Compound; Space group; Theory; Calculated smallest direct gap from G0W0 with spin-orbit coupling [eV]; Smallest vertical gap minus band gap by single-shot GW including spin-orbit effects [eV]
monoclinic Cd3Te2S; Cc; G0W0@r2SCAN (with r2SCAN's spin-orbit coupling added); 1.53; 0.00
tetragonal Ti2Y2O5S2; I4/mmm; G0W0@r2SCAN (with r2SCAN's spin-orbit coupling added); 2.56; 0.00
rhombohedral ScGaB2O6; R-3; G0W0@r2SCAN (with r2SCAN's spin-orbit coupling added); 8.02; 0.20
cubic Mg2GeS4; Fd-3m; G0W0@r2SCAN (with r2SCAN's spin-orbit coupling added); 1.83; 0.00